Q: What does r²SCAN give for hcp cadmium (under uniaxial strain of -2.25% in the [11-20] direction, other dimensions fixed)?
A: The average nearest-neighbor distance is 2.910 Å and the shortest Cd nearest-neighbour distance is 2.910 Å.

Task: estimate the r²SCAN result for dinickel boride [P6<sub>3</sub>/mmc, #194] (using the Pt<sub>2</sub>B cell parameters).
Answer: average nearest-neighbor distance 2.080 Å and ⟨d<sub>NN</sub>⟩ (Ni site, 3-fold coordination) 2.080 Å

Task: estimate the r²SCAN result for YSc<sub>2</sub>InN<sub>4</sub> [P4/mmm, #123] (biaxially strained by +2% in the (001) plane, cell otherwise fixed).
Answer: average nearest-neighbor distance 2.334 Å, shortest In nearest-neighbour distance 2.334 Å and maximum first-shell In–neighbour separation r<sub>max</sub> 2.376 Å

Task: estimate the PBEsol result for tantalum pentoxide [Cmmm, #65] (biaxially strained by +2% in the (001) plane, cell otherwise fixed).
Answer: average nearest-neighbor distance 1.962 Å, shortest Ta nearest-neighbour distance 1.933 Å and maximum first-shell Ta–neighbour separation r<sub>max</sub> 2.240 Å